Computed values

TiTa₂AlC₂ (P6₃/mmc) by LDA => calculated band gap 0.00 eV
TiW5 (P-3m1) by PBEsol => resistivity times mean free path, ρλ (along c) 10.42 10⁻¹⁶ Ω m²
Al₂CS (P4̄m2), [001]–[110] shear strain: +4.5% by r2SCAN => energy relative to the unstrained cell 8.861 meV/atom, shear stress 4.163 GPa
MgBeZn4S6 (P3m1) by PET-OMat-S (machine-learned potential) => elastic constant C44 27.62 GPa, Poisson's ratio (Hill average) 0.297, longitudinal speed of sound in a polycrystal 5.689 km/s, transverse speed of sound in a polycrystal 3.059 km/s, elastic Debye temperature 376.4 K
AgSbF6 (R-3) by HSE06 (remark: doubtful) => hole mass (harmonic mean over directions) 3.777 m_e
CuAgHgSnS₄ (I4̄), +2.25% (001) biaxial strain, out-of-plane dimension fixed by B3PW91 => calculated smallest direct gap 0.922 eV
Ba₃SiSeS₃O (R3m) by r2SCAN+D3(BJ)-ATM => calculated band gap 3.16 eV
Li₂GeSe₃ (Imm2) by DD-RSH-CAM => calculated band gap 2.16 eV